Simulation summary

The Hg 4f7/2 core level of Hg3CdS4 (I-42m) was studied in HSE06, where its core-level-to-VBM binding energy difference equals 97.90 eV.